With rev-vdW-DF2, we obtain for HCOOH(ads) → CHOH(ads) + O(ads) on Me-amd-precovered (2.5 nm⁻²) Rh(111) (1.57 nm² cell, Me-amd: N,N'-dimethylacetamidinate) (remark: this method missed its lab check on clean surfaces' barriers; the barrier may be too high, as the path starts above the reactants' lowest state; any barrier to entering the layer is left out) a transition-state energy referenced to the vapour-phase reactant of 0.17 eV.
With r²SCAN+rVV10, we obtain for the reaction La-O + CH3OH → La-OCH3 + H-O of one molecule with one La-O bond in amorphous LaAlO3 (at one 2.68 Å bond picked as typical, with the attacked La bonded to 6 O, and the leaving O to 1 Al and 3 La at angles of 92°, 100° and 141° to the bond) (remark: barely checked against measurements; a learned potential made the glass; other bonds change too; probably about 0.2 eV too low, to judge by coupled cluster on molecules; the search is unsure in glasses with a metal; the attacked bond doesn't fully break) a transition-state energy relative to the gas-phase molecule and pristine glass of 2.73 eV and a barrier to reaction from the molecule's energetically most favourable state beside the bond of 0.94 eV.
Calculations on water-induced B-N bond scission in the B(NH2)2-NHB(NH2)2 model cluster for boron nitride, aqueous phase (alt. to lowest path found, associative mechanism, pure H₂O, 3 additional explicit H₂O) with LC-ωPBE-D3(BJ)/SMD//B3LYP-D4 (remark: this method missed its lab check) yield an activation free energy at 25 °C (largest rise from the reactants or any earlier minimum) of 99.1 kJ/mol.
Calculations on Mo_Si at the C-core 30° Shockley partial in the basal plane of hexagonal SiC (P6_3mc, #186) (4H polytype, Burgers vector 1/3⟨1-100⟩, line along ⟨11-20⟩, glide plane (0001), core structure: glide set, with its core atoms paired along the line, one defect per 12.3 Å of line) with dielectric-dependent r²SCAN hybrid on r²SCAN geometries (remark: the same calculation in r2SCAN missed its lab check in Si) yield a defect–dislocation interaction energy at defect charge q = 0, with attraction counted as positive of 0.97 eV.
With rev-vdW-DF2, we obtain for the band of the bend of NH bonded to two Si (mixed with the antisymmetric Si-N stretch of NH bonded to two Si; 5 modes per cell) at the reacting site after the step N-H* + HfCl4 → N-HfCl3* + HCl on NH2/NH-terminated β-Si3N4(10-10) (4.5 NH2 nm⁻², 4.5 NH nm⁻²) (cell covering 1.3 square nanometres) (remark: such values missed their lab check in r2SCAN+rVV10; the product may have lower forms) an intensity-weighted mean harmonic frequency of 1134 cm^-1.
With rev-vdW-DF2 with HSE06 band edges, we obtain for a Co-on-Mo substitution in 2H-MoSe2 (using elemental reference phases for the atomic chemical potentials) (remark: not checked against measurements) a defect formation enthalpy with the Fermi energy at midgap of 3.19 eV and a defect charge state q (E_F at midgap) of 0.00 e.
With ωB97M-V/SMD//B3LYP-D4, we obtain for the intermediate in the aqueous cleavage of the Si-H bond of SiH(SiH3)2-H (a cluster model of silicon) by water (6 further explicit waters, in pure water, associative path; at this point: adduct) a Wiberg bond index of the Si–H bond to the leaving group of 0.65, an IAO partial charge of the central Si of 0.42 e, an IAO partial charge of the leaving hydrogen atom of -0.30 e and a Si-O WBO (newly formed bond) of 0.38.
Calculations on the band of the O-H stretch of OH bonded to Si (5 modes per cell) at the reacting site before the step O-H* + SiMe3(NMe2) → O-SiMe3* + HNMe2 on silicon (111) surface terminated with one OH group per outermost atom (cell covering 1.2 square nanometres) with r²SCAN+rVV10 (remark: not checked against measurements; an idealized termination) yield an out-of-plane IR intensity per cell of 79 km/mol.